## ruthenium on the Ni sublattice at the Σ3 (112)[1-10] symmetric tilt grain boundary in NiAl with the CsCl structure, solute coverage of 4.98 nm⁻²
DFT-r2SCAN results
minimum Ru-Al distance: 2.47 angstrom
minimum Ru-Ni distance: 2.88 angstrom
Bader charge of the Ru solute: -3.21 e
expansion normal to the boundary relative to the clean boundary: 0.09 angstrom

## Ru substituting for Al at the Σ5 (210)[001] symmetric tilt grain boundary in L12 Al3Sc, solute coverage of 2.68 nm⁻²
DFT-r2SCAN results
minimum Ru-Al distance: 2.43 angstrom
minimum Ru-Sc distance: 2.95 angstrom
expansion normal to the boundary relative to the clean boundary: -0.20 angstrom

## RuAl (ruthenium monoaluminide) in #221, under [110] uniaxial tensile stress
DFT-r2SCAN results
remark: run without spin, though a magnetic state lies lower at the highest stress; past the first instability in r2SCAN
shortest Ru–Al bond length at peak stress among bonds present in the unstrained crystal: 2.48 angstrom
largest separation of initially neighbouring ruthenium and aluminum atoms at the highest stress reached: 3.05 angstrom
d_min(Ru–Ru) at peak stress (neighbor pairs of the unstrained lattice): 2.87 angstrom
maximum Ru-Ru distance at maximum stress among pairs that are neighbors at zero strain: 3.37 angstrom
d_min(Al–Al) at peak stress (neighbor pairs of the unstrained lattice): 2.87 angstrom
maximum Al-Al distance at maximum stress among pairs that are neighbors at zero strain: 3.37 angstrom